Simulation summary

r2SCAN meta-GGA run on ScPt5P (#123) finished: elastic stiffness constant C11 = 316 GPa, elastic stiffness constant C12 = 213 GPa, elastic stiffness constant C13 = 151 GPa, elastic stiffness constant C33 = 366 GPa, elastic stiffness constant C44 = 60.8 GPa, elastic stiffness constant C66 = 135 GPa
r2SCAN meta-GGA run on Ba6Mg11F34 (#2) finished: elastic stiffness constant C45 = -0.2 GPa, elastic stiffness constant C46 = 2.4 GPa, elastic stiffness constant C56 = 2.2 GPa
r²SCAN+rVV10 run on BaAuSbSe3 (#11) finished: elastic stiffness constant C46 = -1.2 GPa
r2SCAN meta-GGA run on KEu2CuS6 (#70) finished: elastic stiffness constant C11 = 61.0 GPa, elastic stiffness constant C12 = 6.9 GPa, elastic stiffness constant C13 = 17.6 GPa, elastic stiffness constant C22 = 66.0 GPa, elastic stiffness constant C23 = 12.9 GPa, elastic stiffness constant C33 = 35.7 GPa
r2SCAN meta-GGA run on Mg4Rh2SnSi (#187) finished: elastic stiffness constant C11 = 197 GPa, elastic stiffness constant C12 = 109 GPa, elastic stiffness constant C13 = 42.5 GPa, elastic stiffness constant C33 = 123 GPa, elastic stiffness constant C44 = 52.1 GPa
r2SCAN meta-GGA run on Zr3TaZn8 (#160) finished: elastic stiffness constant C11 = 231 GPa, elastic stiffness constant C12 = 72.8 GPa, elastic stiffness constant C13 = 71.6 GPa, elastic stiffness constant C33 = 233 GPa, elastic stiffness constant C44 = 76.8 GPa, elastic stiffness constant C14 = -0.7 GPa
r²SCAN+rVV10 run on thiogallate-type cadmium aluminum selenide finished: elastic stiffness constant C11 = 59.3 GPa, elastic stiffness constant C12 = 26.8 GPa, elastic stiffness constant C13 = 35.1 GPa, elastic stiffness constant C33 = 56.9 GPa, elastic stiffness constant C44 = 32.5 GPa, elastic stiffness constant C66 = 27.2 GPa
r²SCAN+U run on Mn4SnO8 (#12) finished: elastic stiffness constant C46 = 0.4 GPa
r²SCAN+rVV10 run on C5H10N2O6 (#4) finished: elastic stiffness constant C11 = 17.7 GPa, elastic stiffness constant C12 = 11.4 GPa, elastic stiffness constant C13 = 17.5 GPa, elastic stiffness constant C22 = 29.9 GPa, elastic stiffness constant C23 = 12.2 GPa, elastic stiffness constant C33 = 21.5 GPa
r2SCAN meta-GGA run on Co4Ga (#2) finished: elastic stiffness constant C11 = 323 GPa, elastic stiffness constant C12 = 129 GPa, elastic stiffness constant C13 = 96.8 GPa, elastic stiffness constant C22 = 325 GPa, elastic stiffness constant C23 = 94.5 GPa, elastic stiffness constant C33 = 357 GPa
r2SCAN meta-GGA run on VRh4Zn2Sn (#123) finished: elastic stiffness constant C11 = 316 GPa, elastic stiffness constant C12 = 114 GPa, elastic stiffness constant C13 = 167 GPa, elastic stiffness constant C33 = 274 GPa, elastic stiffness constant C44 = 105 GPa, elastic stiffness constant C66 = 49.9 GPa
r2SCAN meta-GGA run on Mg2Ta2Ir3 (#166) finished: elastic stiffness constant C11 = 306 GPa, elastic stiffness constant C12 = 130 GPa, elastic stiffness constant C13 = 98.1 GPa, elastic stiffness constant C33 = 182 GPa, elastic stiffness constant C44 = 68.1 GPa, elastic stiffness constant C14 = 16.7 GPa